Computed values

| Compound | Space group | System | Theory | Remark | Result | observed |
|---|---|---|---|---|---|---|
| Al₂MoO₆(100) surface | P4₂/mnm | 4.5 Å film | HSE | - | surface energy 0.97 J/m2 | - |
| Ca₄BiTe₂Br | Cccm | - | HSE | - | hole mass (harmonic mean over directions) 0.310 m_e; median energy of the optical transitions 5.033 eV | - |
| YScCu₂Ga₂(112̄0) surface | P3̄m1 | 8.5 Å film | r²SCAN | - | mean distance to the nearest neighbour 2.590 Å; distance between the film's outermost nuclei 6.539 Å; shortest distance between two atoms 2.435 Å | - |
| Sc₃AgIn₂ | P3̄m1 | - | PET-OMat-S (machine-learned potential) | without LO-TO splitting | top optical phonon 207 cm-1 | - |
| orthorhombic copper zinc silicon selenide | - | point defect Ge(Cu), 1 in 8 | LDA | doubtful: it includes the strain energy of another functional's geometry | substitution energy 2.16 eV | - |
| alpha-Ga2O3 | R-3c | - | LDA | - | calculated widest gap near the Fermi level 2.821 eV; calculated gap between filled and empty levels 2.821 eV | band gap = 5.1 eV (α, corundum) |
| CaNi4Al8 | C2/m | neutral Al vacancy (14-fold site), 26-atom cell | GGA-PBEsol | - | density of states within about 0.4 eV of the Fermi level 0.390 states/eV per atom | - |
| Hf₂WIrO₈ | Cmmm | point defect Bᵢ[0], 24-atom cell, from the pure elements | optB86b-vdW | doubtful: it includes the strain energy of another functional's geometry | defect formation energy 0.53 eV | - |
| Mg₄PtPdGe₂(112̄0) surface | P6̄m2 | 8.8 Å film | r²SCAN+SOC | - | density of states within about 0.2 eV of the Fermi level 0.208 states/eV per atom | - |
| Sr₅Pd₂Ag | Fmmm | - | r²SCAN | - | density of states within about 0.4 eV of the Fermi level 0.582 states/eV per atom | - |
| Rh₈PbGe₅Si₂ | Pm | far pair | r²SCAN | - | density of states within about 0.4 eV of the Fermi level 0.433 states/eV per atom; interaction energy of the pair (negative for attraction) -0.114 eV | - |
| CoPt₂(100) surface | I4/mmm | 4.0 Å film | EAM (force field) | - | surface energy 2.73 J/m2 | - |